One HCl molecule in amorphous SiO2 of low density (at one cell's bottleneck, in a ring of 9 Si and 9 O atoms, centred 2.72 Å from the nearest atom of the undisturbed glass, closest contact H to O 2.71 Å) was studied in transition-state theory on r2SCAN+rVV10 (remark: not checked against measurements; the glass is a bond-switching model; may hold only below about 10^5 Pa; the top is approximate, as no saddle converged; uncertain by an order of magnitude or more; a real film may be far more permeable), where its log₁₀[P/(mol m⁻¹ s⁻¹ Pa⁻¹)] (that cell, dilute gas, 25 °C) equals -13.0.